DFT results

O3SSi2 in P1, #1, P1 order with 42% unlike pairs by vdW-DF3-opt1 (remark: doubtful: it includes the strain energy of another functional's geometry) → E_rel (reference: C2 ordering, 54% unlike pairs) 8.827 meV per atom